DFT results

Formula & Symmetry & Theory & Result & expt. \\
\hline
trigonal Mn3ZnTe4 & #164 & DFT-HSE06 & calculated least direct gap 1.26 eV & - \\
orthorhombic GaBN2 & #33 & DFT-r2SCAN & volume 8 Å³/atom & - \\
monoclinic SnZnAg2S3 & #15 & r²SCAN+rVV10 & density 5.33 g/cm³; energy above competing phases 81 meV/atom; cohesive energy 3.38 eV/atom & - \\
tetragonal ReZrSi(111) slab & #129 & DFT-r2SCAN & surface energy 1.7 J/m2 & - \\
orthorhombic Mg3Rb2GeP4 & #21 & AFQMC on cohesion (with the RPA's size correction) & cohesive energy by AFQMC 3.07 eV per atom; share of the cohesive energy that comes from correlation 46 % & - \\
tetragonal AlGaIn2As4 & #82 & DFT-r2SCAN & density 5.11 g/cm³; energy above competing phases 7 meV/atom; cohesive energy 3.30 eV/atom & - \\
tetragonal Y2Si3O3N4 & #113 & DFT-HSE06 & calculated least direct gap 4.80 eV & - \\
hexagonal Ir6MnMo(10-11) slab & #187 & r²SCAN+rVV10 & surface energy 3.5 J/m2 & - \\
triclinic Zr7N8 & #2 & the RPA on the bulk modulus (on r²SCAN's orbitals) & bulk modulus by the RPA 246 GPa & - \\
orthorhombic CoSe2(100) slab & #61 & DFT-r2SCAN & work function 4.8 eV & - \\
NiSnSb2S6 & Pmn21 & r²SCAN+rVV10 & net magnetic moment 0.0 μB/atom & - \\
Be2B6O11 & P1 & DFT-r2SCAN & net magnetic moment 0.0 μB/atom & - \\
cubic double perovskite TaAlSr2O6 & - & DFT-HSE06 & calculated least direct gap 5.23 eV; calculated band gap with spin-orbit coupling 5.13 eV & - \\
tetragonal WTi2O6 & #113 & r²SCAN+U & volume 11 Å³/atom & - \\
tetragonal Mn3MoC & #115 & DFT-r2SCAN & bulk modulus 107 GPa & - \\
Zr3Al2 & P42/mnm & DFT-r2SCAN & shear modulus 68.2 GPa; Young's modulus 170 GPa & - \\
tetragonal MnMo2W2 & #129 & DFT-r2SCAN & volume 16 Å³/atom & - \\
tetragonal Mo3B & #115 & DFT-r2SCAN & volume 13 Å³/atom & - \\
rhombohedral HgGeTe2 & #166 & r²SCAN+rVV10 & volume 27 Å³/atom & - \\
olivine CoPO4 & - & r²SCAN+U & largest altermagnetic splitting 0.10 eV; mean altermagnetic splitting 0.019 eV; lead of the best altermagnetic order over the best other 0.0 meV per magnetic atom & - \\
trigonal SnSiTe3 & #162 & r²SCAN+rVV10 & formation energy -0.2 eV/atom & - \\
monoclinic ZrHf2FeN5 & #8 & DFT-r2SCAN & density 8.84 g/cm³; cohesive energy 6.66 eV/atom; states at Fermi level 0.029 per eV per atom & - \\
rhombohedral VSr5Sb4 & #146 & DFT-r2SCAN & volume 34 Å³/atom & - \\
monoclinic W2InYN6 & #15 & DFT-r2SCAN & volume 15 Å³/atom & - \\
orthorhombic ScPdZnF7 & #20 & DFT-r2SCAN & volume 13 Å³/atom & - \\
orthorhombic Ni2Cu2O5 & #58 & r²SCAN+U & net magnetic moment 0.9 μB/atom & - \\
triclinic W2NiO7 & #2 & r²SCAN+U+rVV10 & formation energy -2.0 eV/atom & - \\
NiAs-type BeSe & - & DFT-HSE06 & calculated least direct gap 3.27 eV & BeSe (zincblende, F-43m): smallest direct gap 5.5 eV (direct gap at zone centre) \\
triclinic Gd2Ge2O7 & #1 & DFT-r2SCAN & formation energy -2.8 eV/atom & - \\
monoclinic Cu3Ni9Ge10Si2 & #6 & DFT-PBEsol & density 7.82 g/cm³; energy above competing phases 47 meV/atom; states at Fermi level 0.35 per eV per atom & - \\
Y4TiSb5 & I4/m & r²SCAN+rVV10 & volume 28 Å³/atom & - \\
rhombohedral MnSO3 & #148 & r²SCAN+U & formation energy -1.7 eV/atom & - \\